Computed values

amorphous ZnSnO3, reaction Zn-O + H2O → Zn-OH + H-O of one molecule with one Zn-O bond, at one 2.06 Å bond picked as typical, with the attacked Zn bonded to 4 O, and the leaving O to 3 Zn and 1 Sn at angles of 86°, 109° and 118° to the bond by transition-state theory on r²SCAN+rVV10 (remark: not checked against measurements; a learned potential made the glass; other bonds change too; the search is unsure in glasses with a metal; no tunnelling or back reaction) -> log10 per-bond rate (s⁻¹, equilibrated with 1 bar of gas, 400 °C) -2.9, log10 per-bond rate (s⁻¹, equilibrated with 1 bar of gas, 900 °C) 0.4
amorphous-phase GeSe, reaction Ge-Ge + H2O → Ge-OH + H-Ge of one molecule with one Ge-Ge bond, attack on Ge bonded to 1 Se and 2 Ge at one representative 2.56 Å bond, displacing Ge bonded to 1 Se and 3 Ge at 98°, 128° and 132° to the breaking bond by transition-state theory on r²SCAN+rVV10 (remark: not checked against measurements; a learned potential made the glass; other bonds change too; may be several orders of magnitude too high; the attacked bond doesn't fully break; includes a lasting rearrangement of the glass; no tunnelling or back reaction) -> log10 per-bond rate (s⁻¹, equilibrated with 1 bar of gas, 25 °C) -20.6
amorphous-phase MgSiO₃, reaction Mg-O + NH3 → Mg-NH2 + H-O of one molecule with one Mg-O bond, single typical site, bond length 2.09 Å, first shell of target Mg: 5 O, of leaving O: 1 Si and 3 Mg, angles to the bond at O: 91°, 95°, 104° by transition-state theory on r²SCAN+rVV10 (remark: not checked against measurements; a learned potential made the glass; other bonds change too; may be several orders of magnitude too high; the search is unsure in glasses with a metal; rough, as the saddle's unstable mode wasn't resolved; a higher saddle may lie on the way; no tunnelling or back reaction) -> log10 per-bond rate (s⁻¹, equilibrated with 1 bar of gas, 25 °C) -38.0
amorphous-phase TiSi₂O₆, reaction Si-O + H2O → Si-OH + H-O of one molecule with one Si-O bond, for one representative 1.61 Å Si–O bond, attacked Si coordinated by 4 O, leaving O by 2 Si, Si–O–Si angle 134° by transition-state theory on r²SCAN+rVV10 (remark: not checked against measurements; a learned potential made the glass; other bonds change too; may be several orders of magnitude too high; the search is unsure in glasses with a metal; rough, as the saddle's unstable mode wasn't resolved; the attacked bond doesn't fully break; counted from a lower form of the glass; no tunnelling or back reaction) -> log10 per-bond rate (s⁻¹, equilibrated with 1 bar of gas, 25 °C) -22.9